Q: What does r2SCAN+U give for the lithium yttrium nickel fluoride LiYNiF6 (space group P4_2nm)?
A: The theoretical least direct gap is 5.45 eV.

Q: What does r2SCAN+rVV10 give for RaCaMgAs2 (space group Cmc21)?
A: The theoretical least direct gap is 1.14 eV.

Q: What does HSE06 give for Cu3PTe4 (space group Pmn2_1)?
A: The theoretical least direct gap is 0.38 eV.

Q: What does HSE06 give for the calcium palladium oxide Ca2Pd3O8 (space group C2/m)?
A: The theoretical least direct gap is 2.99 eV and the theoretical band gap with spin-orbit coupling is 2.85 eV.